Calculated properties

dried amorphous SiO2, with strained, exposed Si and 1.4 free OH per nm², reaction [C4H9S]* + Hf(NMe2)4 → NMe2* + [C4H9S]Hf(NMe2)3 (Hf(NMe2)4 = tetrakis(dimethylamido)hafnium) at a full inhibitor layer of butanethiol (bound by BuSH → C4H9S* + H*; 0.7 per nm²), 1.45 nm² cell
functional: HSE06-D3(BJ)//r²SCAN+rVV10
remark: not checked against measurements; an unconfirmed saddle; one patch of a glass that a learned potential made; the slab has a lower form
transition-state energy (relative to the separated reactants): -0.49 eV
activation barrier (from the adsorbed state): 1.67 eV